DFT results

PdNi in Pmmn, no. 59 / GGA-PBE / unit-cell parameter a: 2.701 Å / b: 3.631 Å / cell parameter along the c axis: 5.427 Å / ρ: 10.30 g/cm^3 / average nearest-neighbour interatomic distance: 2.551 Å / smallest interatomic separation: 2.551 Å
Nb2CN in R-3m, no. 166, (11-20) facet, 9.5 Å film / GGA-PBE / DOS within ~0.2 eV of EF: 0.484 states/eV per atom
HfPtS2Te2 in Pm, no. 6, atomically thin sheet, 1 layer / PBE+D3(BJ) / E_form: -0.62 eV per atom
BGaAlP3 in Imm2, (010) surface, 7.2 Å film / GGA-PBEsol / VBM depth below vacuum: 5.01 eV